Q: What does HSE06-D3//r2SCAN+rVV10 give for O2 adsorbed on diamond(100)-(2×1), with one H on each dimer atom (coverage 0.99 per nm², intact) (remark: not checked against measurements)?
A: The adsorbate binding energy Eb (more negative = stronger binding) is -0.08 eV.

Q: What does ωB97X-D3(BJ) give for the gas-phase reaction Hf(N(CH3)2)3Cp + HOSiH2OSiH2OH → Hf(OSiH2OSiH2OH)(N(CH3)2)2Cp + HN(CH3)2 (second reactant: a molecular model of a pair of neighbouring silanols; surface modeled: silica)?
A: The S(products) − S(reactants) at 298 K and 1 bar is -45.1 J/(mol K) and the ΔZPE of reaction is 9.1 kJ/mol.

Task: estimate the HSE06 on r2SCAN geometries result for a Zn atom (bonded to 5 O; to 4 O without the defect; 3.16 Å from the defect) at interstitial H (charge -1; as a hydroxyl; nearest metals Ga at 2.2 Å, Ga at 2.5 Å, Ga at 2.7 Å, Zn at 2.8 Å and In at 3.0 Å) in amorphous form of InGaZnO₄ (remark: such values missed their lab check; a learned potential made the glass; metals trap two of the electrons, and in HSE06 such forms are almost never as stable as charge +1; includes a lasting rearrangement of the glass).
Answer: ⁶⁷Zn NMR quadrupolar coupling parameter C_Q 16.4 MHz

Task: estimate the HISS result for a C monovacancy next to a Mg atom occupying a Si lattice site in 4H-CSi in P6₃mc, #186 (hexagonal C site plus cubic (k) Si site, M(q = 0) = 0 μ_B, M(q = -1) = 1 μ_B) (remark: from an extrapolated curve; such barriers missed their lab check, and real ones can be far lower).
Answer: classical electron capture barrier at charge 0 from the configuration coordinate diagram 0.23 eV

Q: What does r2SCAN give for a Ga atom (bonded to 4 O; 3.58 Å from the defect) at an O vacancy holding two H (charge +2; as one H on metal and a hydroxyl; the missing O was bonded to 1 Ga and 3 Zn; nearest metals Ga at 1.8 Å, Zn at 2.1 Å, Zn at 2.3 Å, Zn at 2.8 Å and Zn at 3.3 Å) in amorphous In-Ga-Zn-O (In:Ga:Zn = 1:3:6) (remark: not checked against measurements; a learned potential made the glass; the structure isn't a minimum in HSE06; without the cell's charged background, about 0.2 eV higher per unit of positive charge; with the core hole its sign may differ)?
A: The initial-state ΔBE(Ga 1s) vs. the Ga mean in the defect-free film is 0.20 eV and the initial-state Ga 1s core-level binding energy shift relative to the same atom in the defect-free structure is 0.04 eV.

Q: What does r2SCAN give for polar Pca2₁ HfO₂ with anion-site N at 6.25% and charge-compensating O vacancies at 3.12% of the O sites (stress-free Hf₃₂O₅₈N₄ cell, monodomain, 1 = long axis, 3 = polarization direction with fluorite as the nonpolar reference) (remark: not checked against measurements)?
A: The elastic stiffness coefficient c44 (Voigt notation) is 81 GPa, the elastic stiffness coefficient c55 (Voigt notation) is 80 GPa and the elastic stiffness coefficient c66 (Voigt notation) is 110 GPa.

Q: What does HSE06 give for Sn_S in free-standing monolayer 2H-MoS₂ (remark: not checked against measurements)?
A: The formation energy when neutral (from α-Sn and α-S) is 2.93 eV.

Q: What does r2SCAN+rVV10//rev-vdW-DF2 give for the reaction HF* → F* + H* on Ir(211) precovered with 14.6 F per nm² (1.09 nm² cell) (remark: the same calculation in rev-vdW-DF2 missed its lab check on clean surfaces' barriers; the layer rearranges into a higher form than its reference, and a lower one may exist; the layer has a lower arrangement that the search missed; only an estimate, as no saddle converged)?
A: The reverse activation barrier from the separately adsorbed products is 0.50 eV.

Q: What does r2SCAN+rVV10//rev-vdW-DF2 give for an adlayer of OH on Al/Rh-terminated RhAl(110) (1.01 nm² cell) (remark: not checked against measurements; the surface itself rearranges; may be far too high, as forms that rebuild the surface were set aside)?
A: The mean reaction energy per adsorbate for forming the adlayer from H₂O(g) and H₂(g), at 15.8 nm⁻² is -0.66 eV.

Q: What does RPBE-D3//r2SCAN+rVV10 give for HNMe2 adsorbed on hydroxylated hexagonal La2O3(0001), with 10.0 OH per nm² (molecularly adsorbed at 0.83 per nm²) (remark: not checked against measurements; one of several forms of this termination; the surface is metastable, as it has a lower form; a bond of the surface opens)?
A: The adsorbate binding energy Eb (more negative = stronger binding) is -0.69 eV.

Task: estimate the PBEsol on HSE06 geometries result for O on N's site next to a vacancy of Ga in wurtzite GaN in P63mc (charge +1, spin 3/2, about Cs symmetry) (remark: a state with opposed spins is lower; the ground state is unsure).
Answer: total net spin on gallium atoms 0.01 electrons, total net spin on nitrogen atoms 2.96 electrons and total net spin on oxygen atoms 0.02 electrons

Task: estimate the HSE06 ΔSCF on r2SCAN+rVV10 geometries result for a surface Si atom (bonded to H, 2 Si and Ge; 0.1 Å below the surface's top heavy atom) of Si₀.₅Ge₀.₅(100)(2×1) surface with one hydrogen atom bonded to each end of every dimer (remark: one random arrangement of the alloy).
Answer: Si 2p3/2 CEBE (vs. vacuum, calibrated to one measured line) 104.18 eV and XPS chemical shift of Si 2p3/2 from the substrate component 0.18 eV

Q: What does rev-vdW-DF2//r2SCAN+rVV10 give for the reaction O(surface) + 2 HCl(g) → 2 Cl(surface) + H2O(g) on formerly bare NiO(100) after exchanging 5.8 O per nm² for Cl at 2 Cl per O (simulation cell with a 1.38 nm² cross-section parallel to the surface) (remark: not checked against measurements; a rebuilt layer, which a real surface needn't reach)?
A: The average reaction energy from zero to this coverage is -1.62 eV and the mean energy of reaction for raising the coverage from 2.9 per nm² to this value is -1.57 eV.

Task: estimate the a collision-limit estimate on ωB97M-V//PBE0-D3(BJ) result for the gas-phase reaction SiMe3(NC4H8) → SiMe3 + NC4H8 (NC4H8: pyrrolidino) (remark: not checked against measurements).
Answer: upper-limit estimate of log10(k∞ / s⁻¹) at T = 200 °C -24.5, upper-limit estimate of log10(k∞ / s⁻¹) at T = 300 °C -16.7 and upper-limit estimate of log10(k∞ / s⁻¹) at T = 400 °C -11.3

Q: What does ωB97M-V//ωB97X-D3(BJ) give for gaseous ZrCp(NH2) (name: amido(cyclopentadienyl)zirconium) (remark: not checked against measurements)?
A: The first vertical ionization energy is 5.63 eV, the IP_ad is 5.61 eV and the EA (vertical) is 0.11 eV.

Q: What does ωB97M-V//r2SCAN+rVV10 give for the reaction O-H* + MoO2Br2 → O-MoO2Br* + HBr on non-crystalline SiO₂ with 4.1 surface OH groups per square nanometer (cell footprint 1.45 nm²) (remark: not checked against measurements; one patch of a glass that a learned potential made; the slab has a lower form)?
A: The energy of the adsorbed products relative to the separated reactants is -0.27 eV, the reaction energy to the fully separated products, referenced to the separated reactants is 0.05 eV and the gaseous product desorption energy is 0.32 eV.

Task: estimate the HSE06 result for a Si dangling bond bonded to two Si atoms and one Ge atom near the SiO₂/strained Si₀.₅Ge₀.₅(001) interface, Si₀.₅Ge₀.₅ at the in-plane lattice constant of Si (within Si₀.₅Ge₀.₅, 0.8 Å from interface no. 2) (remark: one site in one model).
Answer: net spin magnetic moment in charge state -1 0.00 μ_B, length of the shortest bond formed by the Si atom, with Si, in the -1 charge state 2.399 Å and net atomic charge on the Si atom from IAO population analysis, charge state -1 -0.25 e

Q: What does harmonic transition-state theory on RPBE//rev-vdW-DF2 give for the elementary step *SiN → *N + *Si on the Al/Sc-terminated (111) surface of Al₃Sc?
A: The log10(k1/s⁻¹), forward step, T = 200 °C is 3.7, the log10(k1/s⁻¹), forward step, T = 300 °C is 5.3, the log10(k1/s⁻¹), forward step, T = 400 °C is 6.4 and the 300 °C reverse rate constant per site at unit coverages, log10(k/s⁻¹) is 4.1.

Task: estimate the r2SCAN on HSE06 geometries result for the Ta interstitial in monoclinic HfO₂ (charge 0, spin 1/2, about C1 symmetry, nucleus: Hf with 7 O at 2.04 to 2.26 Å, 3.78 Å from the atom with the most spin).
Answer: Voronoi spin population of the atom 0.004 electrons

Q: What does rev-vdW-DF2 give for the TaF₂ adsorbate on an ε-TaN(10-11) slab with N termination?
A: The Bader net charge Q_ads is 0.38 e, the adsorbate-induced work function change, one adsorbate per 1.12 nm² is 0.50 eV and the harmonic ν_max of the adsorbate is 622 cm⁻¹.

Q: What does r2SCAN+rVV10 on rescaled rev-vdW-DF2 geometries give for a single S_Si defect 1.9 Å beneath the Si-terminated NbSi₂(10-12) surface (remark: the same calculation in rev-vdW-DF2 missed its lab check on pure metals)?
A: The S-for-Si substitutional energy with μ(S) = E(H₂S, gas) − E(H₂, gas) and μ(Si) = E(solid Si) per atom is 0.08 eV and the E_seg (vs. equivalent site 4.1 Å deep, negative when this site is preferred) is -0.32 eV.

Task: estimate the HSE06//r2SCAN+rVV10 result for AlN(10-10), with one NH2 on each top Al and one H on each top N, after adsorbing 2.2 HF per nm² (simulation cell with a 0.93 nm² cross-section parallel to the surface).
Answer: vacuum level shift relative to the unmodified surface, referenced to the electrostatic potential deep in the slab 0.27 eV

Task: estimate the B3LYP-D4/C-PCM result for the first transition state in the aqueous oxidation of the Si-H bond of Si(GeH3)2F-H (a cluster model of SiGe) by peracetic acid (3 further explicit waters, etchant at 1 mol/L, multistep oxidation; at this point: Si-O forms and 2 H transfers).
Answer: silicon–hydrogen separation along the bond to the leaving group 1.489 Å, unsigned wavenumber of the imaginary mode 493 cm⁻¹, length of the partially formed Si-O bond 1.958 Å and forming bond–leaving group bond angle 79 °

Q: What does r2SCAN+rVV10//rev-vdW-DF2 give for an adlayer of AlCl on Al-terminated θ-CuAl2(001) (1.46 nm² cell) (remark: not checked against measurements; lies above a mixture of thinner and denser layers in rev-vdW-DF2)?
A: The adsorption energy per adsorbate averaged over the adlayer, 5.5 per square nanometre, negative if bound is -2.32 eV and the adsorption energy per adsorbate averaged over the adlayer, 6.8 per square nanometre, negative if bound is -2.29 eV.

Q: What does HSE06 give for the O-site N dopant in amorphous InGaZnO (In/Ga/Zn = 10/1/1) (at the oxygen site with four indium nearest neighbours at 2.09, 2.15, 2.26 and 2.42 Å prior to defect formation) (remark: a learned potential made the glass; not checked against measurements, and a related check on crystals missed; the RPA puts such levels lower in energy; one site in one model; includes a lasting rearrangement of the glass)?
A: The transition level (-/+) below Ec is 0.39 eV.

Q: What does harmonic transition-state theory on RPBE//rev-vdW-DF2 give for the reaction Ru(chd)(CO)3* + O* → Ru(CO)3* + cyclo[CH(O)CH2CH2CHCHCH]* on Ru(10-15) (chd: 1,3-cyclohexadiene) (remark: the barrier may be far too high, as the path may not begin at the reactant's lowest pose; only an estimate, as no saddle converged)?
A: The log10(kf/s⁻¹) at 200 °C, per site at unit coverages is -12.4, the log10(kf/s⁻¹) at 300 °C, per site at unit coverages is -7.4, the log10(kf/s⁻¹) at 400 °C, per site at unit coverages is -3.9 and the 300 °C reverse rate constant per site at unit coverages, log10(k/s⁻¹) is -11.8.

Task: estimate the ωB97M-V/SMD//B3LYP-D4 with 12 explicit outer waters and a learned potential's vibrations result for the aqueous conversion of [RuO2F(OH)2]⁻ (trigonal bipyramidal, singlet) to [RuO2F(OH)2]⁻ (trigonal bipyramidal, triplet) (remark: not checked against measurements; unsure by about 10 kJ/mol; a closed shell was kept, though an open one is lower).
Answer: ΔG⦵ at 25 °C 3.0 kJ/mol

Task: estimate the rev-vdW-DF2 result for a 6-atom Pt cluster on Si(111), with one CH3 on each top Si atom (lowest form found, unreacted with the surface) (remark: the same calculation in r2SCAN+rVV10 missed its lab check; a larger cell may hold a lower, longer shape; includes a reaction with the surface; rests on an intact structure that is metastable against reacting with the surface).
Answer: −E_form per atom of the adsorbed cluster, relative to isolated adatoms (positive = stable) -0.51 eV and E_(N−1) + E1 − EN (adsorbed clusters and isolated adatom) 0.24 eV

Q: What does r2SCAN give for H_i in a-In-Ga-Zn-O (In:Ga:Zn = 1:3:2) (avg. over sites) (remark: a learned potential made the glass; not checked against measurements)?
A: The lowest single-hop oxygen-to-oxygen proton migration barrier, charge +1 is 0.69 eV.

Q: What does LDA give for wurtzite-type Al₀.₆₇Sc₀.₃₃N with gallium substituted on 16.7% of the cation sites (film orientation (0001), -1% biaxial strain, Al₂₄Sc₁₆Ga₈N₄₈ simulation cell, one quasi-random structure) (remark: the same calculation in r2SCAN+rVV10 missed its lab check)?
A: The piezoelectric coupling coefficient kt^2 is 15.4 %.

Task: estimate the r2SCAN-D4//ωB97X-D3(BJ) result for the gas-phase dissociative electron attachment e⁻ + AlMe2(Me-amd) → AlMe(Me-amd)⁻ + CH3 (Me-amd: N,N'-dimethylacetamidinato) (remark: not checked against measurements).
Answer: Eth (thermochemical, 0 K) 3.09 eV

Task: estimate the HSE06 on r2SCAN+rVV10 geometries result for Pca2₁ Hf₀.₅Zr₀.₅O₂ with Ca on 6.25% and Nb on 12.5% of the cation sites (fully relaxed, one Hf₁₃Zr₁₃Nb₄Ca₂O₆₄ SQS, uniform switching through the tetragonal P4_2/nmc structure) (remark: the tetragonal structure is no minimum here, so the path may pass by others).
Answer: computed band gap Eg (at the transition state) 4.6 eV